DFT results

When BaScP (No. 129) is calculated with r²SCAN+rVV10, the unscreened plasma energy of free electrons is 1.69 eV, the least unscreened plasma energy over polarisations is 1.53 eV, the lowest plasmon is 8.88 eV, the sunlight absorbed by an opaque piece is 66 %, the daylight through a 10 nm film is 59 % and the width of hyperbolic range is 0.00 eV.
When TiMn2B4 (No. 71) is calculated with DFT (r2SCAN), the unscreened plasma energy of free electrons is 3.88 eV, the least unscreened plasma energy over polarisations is 3.35 eV, the lowest plasmon is 23.64 eV, the sunlight absorbed by an opaque piece is 45 %, the daylight through a 10 nm film is 22 % and the width of hyperbolic range is 0.00 eV.
We ran DFT (r2SCAN) on La2Rh4P3 (No. 119) and found that its unscreened plasma energy of free electrons is 2.14 eV, its least unscreened plasma energy over polarisations is 1.17 eV, its lowest plasmon is 15.46 eV, its sunlight absorbed by an opaque piece is 49 %, its daylight through a 10 nm film is 28 % and its width of hyperbolic range is 0.00 eV.
When Sc6Sn2C (No. 225) is calculated with DFT (r2SCAN), the unscreened plasma energy of free electrons is 2.53 eV, the lowest plasmon is 14.29 eV, the sunlight absorbed by an opaque piece is 56 %, the daylight through a 10 nm film is 32 % and the mean interband ε2 from 800 to 2500 nm is 19.
When AuSn3P (No. 11) is calculated with r²SCAN+rVV10, the unscreened plasma energy of free electrons is 4.85 eV, the least unscreened plasma energy over polarisations is 3.78 eV, the lowest plasmon is 14.48 eV, the plasmonic quality −ε1/ε2 at 633 nm is 0.23, the sunlight absorbed by an opaque piece is 36 % and the daylight through a 10 nm film is 21 %.
When V6CrGe (No. 38) is calculated with DFT (r2SCAN), the unscreened plasma energy of free electrons is 3.54 eV, the least unscreened plasma energy over polarisations is 2.87 eV, the lowest plasmon is 17.47 eV, the sunlight absorbed by an opaque piece is 38 %, the daylight through a 10 nm film is 18 % and the width of hyperbolic range is 0.00 eV.
We ran DFT (r2SCAN) on BaAg2Au (No. 160) and found that its unscreened plasma energy of free electrons is 4.09 eV, its least unscreened plasma energy over polarisations is 2.42 eV, its lowest plasmon is 7.09 eV, its plasmonic quality −ε1/ε2 at 633 nm is 0.80, its sunlight absorbed by an opaque piece is 41 % and its daylight through a 10 nm film is 47 %.
When Ca2Cu (C2/m) is calculated with DFT (r2SCAN), the unscreened plasma energy of free electrons is 3.75 eV, the least unscreened plasma energy over polarisations is 3.25 eV, the lowest plasmon is 9.57 eV, the plasmonic quality −ε1/ε2 at 633 nm is 1.6, the sunlight absorbed by an opaque piece is 27 % and the daylight through a 10 nm film is 56 %.